First-principles data

Crystal & Space group & Case & Theory & Remark & Result \\
\hline
Zr-Au-Zn compound Zr$_{2}$Au$_{4}$Zn$_{3}$ & C2/m & - & PBEsol & - & density of states within about 0.2 eV of the Fermi energy 0.428 states/eV per atom \\
CoNiPd4 & Amm2 & on the lattice of IrNiPd4 & vdW-DF2 & - & density of states within about 0.2 eV of the Fermi energy 1.533 states/eV per atom; spin polarisation of the electronic states near the Fermi level -75.24 %; largest local spin magnetic moment μ$_{spin}$ 2.091 μB \\
Cd$_{4}$SnSTe$_{2}$Se$_{2}$ & C2/m & - & PBEsol & - & density of states within about 0.2 eV of the Fermi energy 0.160 states/eV per atom \\
Ta-Ru-Pd compound Ta$_{3}$Ru$_{3}$Pd$_{2}$ & Pmmm & - & LDA & - & density of states within about 0.2 eV of the Fermi energy 0.755 states/eV per atom \\
Ti-Mo compound Ti$_{4}$Mo & I4/m & +1.5% [100] uniaxial strain & r2SCAN-L & - & density of states within about 0.2 eV of the Fermi energy 1.533 states/eV per atom \\
yttrium monosulphide & F$\bar{4}$3m & - & PBEsol & - & density of states within about 0.2 eV of the Fermi energy 0.527 states/eV per atom; average Fermi velocity 5.494 10⁵ m/s; total energy with respect to the NaCl-type structure 515.5 meV per atom \\
Au3In & Pmmn & +1.5% biaxial strain in the (001) plane & vdW-DF-cx & - & density of states within about 0.2 eV of the Fermi energy 0.321 states/eV per atom \\
NbRu5Si4 & P4/mmm & - & r2SCAN & - & density of states within about 0.2 eV of the Fermi energy 0.353 states/eV per atom \\
Au-Cu-Sn compound Au$_{2}$CuSn & Fm$\bar{3}$m & - & AM05 & - & density of states within about 0.2 eV of the Fermi energy 0.256 states/eV per atom; average Fermi velocity 9.540 10⁵ m/s \\
tungsten hafnium telluride WHfTe$_{4}$ & Cm & - & LDA & - & density of states within about 0.2 eV of the Fermi energy 0.661 states/eV per atom \\
PdPb4 & Ccce & on the lattice of PdSn4 & LDA & doubtful & density of states within about 0.2 eV of the Fermi energy 0.325 states/eV per atom \\
sodium palladium nickel hydride Na$_{2}$PdNiH$_{6}$ & P$\bar{3}$m1 & - & r2SCAN & - & density of states within about 0.2 eV of the Fermi energy 0.117 states/eV per atom; VRH shear modulus G 14.85 GPa; VRH Young's modulus 39.31 GPa; stiffness matrix element C11 48.75 GPa; stiffness matrix element C12 20.86 GPa; stiffness matrix element C13 6.45 GPa \\
tungsten germanide W$_{7}$Ge & I4/mmm & with the lattice vectors of V$_{7}$Ge & PBEsol & - & density of states within about 0.2 eV of the Fermi energy 0.447 states/eV per atom \\
CuGe$_{4}$Se$_{3}$Te$_{2}$ & I4mm & at a pressure of 4 GPa & r2SCAN+rVV10 & - & density of states within about 0.2 eV of the Fermi energy 0.334 states/eV per atom \\
Ti-Al compound TiAl$_{7}$ & Fm$\bar{3}$m & - & OFR2 & - & density of states within about 0.2 eV of the Fermi energy 0.638 states/eV per atom \\
barium silver phosphide Ba$_{3}$Ag$_{2}$P$_{4}$ & C2/m & - & optB88-vdW & doubtful & density of states within about 0.2 eV of the Fermi energy 0.304 states/eV per atom \\
Hf-Pd-In compound HfPd$_{2}$In & P4/mmm & +0.8% (001) biaxial strain & PBEsol & - & density of states within about 0.2 eV of the Fermi energy 0.524 states/eV per atom; average Fermi velocity 3.921 10⁵ m/s; E$_{strained}$ − E$_{unstrained}$ 1.387 meV per atom; mean in-plane stress σ$_{∥}$ (positive = tensile) 1.507 GPa \\
MoPt3Si5 & P3m1 & - & PBEsol & - & density of states within about 0.2 eV of the Fermi energy 0.508 states/eV per atom \\
Sn3TeS3Se2 & P3m1 & - & optB88-vdW & - & density of states within about 0.2 eV of the Fermi energy 0.162 states/eV per atom \\
scandium sulfide Sc$_{3}$S & Cmcm & +3% [010] uniaxial strain & r2SCAN & - & density of states within about 0.2 eV of the Fermi energy 0.839 states/eV per atom; E$_{strained}$ − E$_{unstrained}$ 4.845 meV per atom; uniaxial stress (tension positive) 2.889 GPa \\
Nb2Au4Cd3 & P-3m1 & on the lattice of Zr2Au4Cd3 & HSE06 & - & density of states within about 0.2 eV of the Fermi energy 0.425 states/eV per atom \\
BaZnSb2 & P4/nmm & +2.4% biaxial strain in the (001) plane, other dimensions held & MS-B86bl & doubtful & density of states within about 0.2 eV of the Fermi energy 0.154 states/eV per atom \\
niobium tin platinum telluride NbSnPtTe$_{6}$ & R3 & - & v2-sregTM & doubtful & density of states within about 0.2 eV of the Fermi energy 0.482 states/eV per atom \\
Sr-In compound SrIn & R$\bar{3}$m & R$\bar{3}$m symmetry prior to optimization & PBEsol & - & density of states within about 0.2 eV of the Fermi energy 0.366 states/eV per atom; average Fermi velocity 2.934 10⁵ m/s; VRH shear modulus G 14.49 GPa; VRH Young's modulus 36.11 GPa; stiffness matrix element C11 46.79 GPa; stiffness matrix element C12 23.05 GPa \\